[r2SCAN+U] CuOsF7 [Imma, orthorhombic]: calculated minimum vertical gap between the valence and conduction bands = 1.74 eV, calculated Eg (with SOC) = 1.53 eV